{"compound": "CsV2P5O16", "space_group": "Pc, No. 7", "method": "r2SCAN+U", "calculated density [g/cm3]": 3.15, "E_hull (compound itself excluded from the hull) [meV/atom]": -9}
{"compound": "TiOsSi", "space_group": "Pnma", "system": "no spin", "method": "r²SCAN", "calculated density [g/cm3]": 10.13, "cohesive energy of the solid [eV/atom]": 6.63, "density of states at the Fermi level [per eV per atom]": 0.086}
{"compound": "K2Ag4S3", "space_group": "C2/m, No. 12", "method": "r²SCAN", "calculated density [g/cm3]": 4.88, "E_hull (compound itself excluded from the hull) [meV/atom]": -2, "cohesive energy of the solid [eV/atom]": 3.06}
{"compound": "Sr2LuTaO6", "space_group": "R-3", "method": "r2SCAN+rVV10", "calculated density [g/cm3]": 7.57, "E_hull (compound itself excluded from the hull) [meV/atom]": 8, "cohesive energy of the solid [eV/atom]": 6.89}
{"compound": "LiMoAs2O7", "space_group": "C2, No. 5", "method": "r²SCAN", "calculated density [g/cm3]": 4.43, "E_hull (compound itself excluded from the hull) [meV/atom]": 172, "cohesive energy of the solid [eV/atom]": 4.57}
{"compound": "Zr2W3B14", "space_group": "P-6m2, No. 187", "method": "r²SCAN", "calculated density [g/cm3]": 8.60, "E_hull (compound itself excluded from the hull) [meV/atom]": 72, "cohesive energy of the solid [eV/atom]": 6.88, "density of states at the Fermi level [per eV per atom]": 0.17}
{"compound": "Ca2MgMn2As2O2", "space_group": "R-3m", "method": "r²SCAN", "calculated density [g/cm3]": 4.56, "E_hull (compound itself excluded from the hull) [meV/atom]": 388, "cohesive energy of the solid [eV/atom]": 4.14, "density of states at the Fermi level [per eV per atom]": 0.16}
{"compound": "orthorhombic YMnO3", "space_group": "Pnma, No. 62", "method": "r²SCAN", "calculated density [g/cm3]": 5.64, "E_hull (compound itself excluded from the hull) [meV/atom]": -25, "cohesive energy of the solid [eV/atom]": 6.20, "measured": "YMnO3 (hexagonal, P63cm): density 5.14 g/cm³ (single crystal)"}